crystal; space group; system; theory; remark; defect formation energy of the -3 charge state for EF at the valence band edge [eV]
4H-SiC; P63mc; Co on Si's site, on the 2b site with 4 C neighbours at a mean 1.89 Å, in the growth that favours it most, with chemical potentials relative to the elements of -0.4 eV for Co and -0.59 eV for Si; r2SCAN with HSE06 band edges; "an unsure finite-size correction; not checked against measurements"; 11.93